Computed values

DFT (r2SCAN) gives Zn4GaAl7 (space group P-3m1) a nearest-neighbour Zn–Al distance of 2.75 Å and a nearest-neighbour Ga–Al distance of 2.82 Å. r2SCAN+rVV10 gives tetragonal GdKTe₄ (space group P4/nbm, tetragonal) a ratio of bulk modulus to shear modulus of 1.54, a longitudinal sound velocity of 3.14 km/s, a speed of sound (transverse waves) of 1.85 km/s, an average acoustic velocity of 2.05 km/s, a θ_Debye of 189 K and a minimum lattice contribution to the thermal conductivity of 0.36 W/(m·K). r2SCAN shifted to the HSE06 gap predicts that trigonal Li₂GeF₆ (space group P321, trigonal) has a n_o(589 nm) of 1.42 and a refractive index n_c at 589 nm of 1.41. DFT (r2SCAN) gives orthorhombic Ni₄Mg₂Si₃ (space group Cmce, orthorhombic) a nearest-neighbour Ni–Si distance of 2.30 Å and a nearest-neighbour Mg–Ni distance of 2.68 Å. DFT (r2SCAN) predicts that monoclinic Nb₃Ta₂C₄ (space group C2/m, monoclinic) has a real part of the dielectric function at 633 nm of 1.3 and an imaginary part of the relative permittivity at 633 nm of 23. DFT (r2SCAN) gives rhombohedral PbLiRb₂F₆ (space group R3̄m, rhombohedral) a V/N of 17.7 A^3/atom. DFT (r2SCAN) gives orthorhombic Al₃ZnSr₂ (space group Pmm2, orthorhombic) a ħω_p of 4.45 eV, an RMS Fermi velocity of 6.65 ×10⁵ m/s, a ρλ of 17.5 ×10⁻¹⁶ Ω m², a smallest intraband plasma frequency of 3.01 eV, a largest intraband plasma frequency of 6.34 eV and an electrical resistivity times electron mean free path (ρ·λ) for transport along the best axis of 9.17 ×10⁻¹⁶ Ω m². DFT (r2SCAN) gives hexagonal MgRb₆O₄ (space group P6₃mc, hexagonal) a 4p-projected electron count per Rb site in the occupied bands of 6.0, a centroid of the occupied Rb 4p PDOS (E_VBM = 0) of -11.10 eV, a 2p-projected electron count per O site in the occupied bands of 5.5 and a centroid of the occupied O 2p PDOS (E_VBM = 0) of -0.66 eV.